DFT results

sodium iron molybdenum oxide (NaFe2Mo3O12) (P-1, triclinic)
functional: r2SCAN+U
electron effective mass for density of states calculations: 9.7 m_e
effective density of states at the conduction band edge at room temperature: 7.5e+20 cm⁻³
separation between the lowest conduction band and the next one of the same spin: 0.01 eV
density-of-states mass md* for holes: 17 m_e
effective DOS Nv (T = 300 K): 1.7e+21 cm⁻³
separation of the two highest valence bands in the VBM spin channel: 1.50 eV

Ni-Pt compound Ni4Pt (I4/m, tetragonal)
functional: r²SCAN
real part of the dielectric constant at a wavelength of 633 nm: -16
imaginary part of the dielectric constant at a wavelength of 633 nm: 24

C15 HfFe2 (Fd-3m)
functional: r²SCAN
magnetic moment at the Hf site: -0.57 Bohr magnetons
magnetic moment at the Fe site: 2.46 Bohr magnetons

Cu3As4O6F6 (Cm, monoclinic)
functional: r²SCAN
ΔE_hull: 48 meV per atom
crystal binding energy relative to isolated atoms: 3.89 eV/atom
density: 4.72 g/cm3

Ba6PtAu2O (P21/c)
functional: r²SCAN
Ba 5p orbital occupancy per atom: 6.0
DOS-weighted average of E − EF over occupied Ba 5p states: -14.22 eV
Pt 5d orbital occupancy per atom: 9.5
DOS-weighted average of E − EF over occupied Pt 5d states: -3.02 eV
Au 5d orbital occupancy per atom: 9.8
DOS-weighted average of E − EF over occupied Au 5d states: -4.50 eV

La4Bi2AsN2 (C2/m, monoclinic)
functional: r2SCAN+rVV10
single-crystal elastic constant C44: 30.5 GPa
single-crystal elastic constant C55: 11.4 GPa
single-crystal elastic constant C66: 33.2 GPa
single-crystal elastic constant C15: 8.0 GPa
single-crystal elastic constant C25: 0.8 GPa
single-crystal elastic constant C35: 3.8 GPa

β-Cd(OH)2
functional: r2SCAN+SOC
valence-band spin splitting: 0.00 meV
valence-band spin-splitting constant: 0.00 eV Å
spin splitting ΔCB: 0.00 meV
conduction-band spin-splitting coefficient α: 0.00 eV Å

C6H12Br2N4NiO2 (P21/c)
functional: r2SCAN+rVV10
first-neighbor distance r(O–H): 0.98 Å
first-neighbor distance r(N–H): 1.02 Å
first-neighbor distance r(C–H): 1.08 Å
first-neighbor distance r(C–N): 1.32 Å
first-neighbor distance r(Ni–N): 2.03 Å
first-neighbor distance r(H–Br): 2.31 Å